DFT results

PET-OMat-S (machine-learned potential) run on InAlP2 in P-4m2, -2.4% uniaxial strain along [100] finished: strain energy = 4.423 meV/atom, uniaxial stress (tension positive) = -2.553 GPa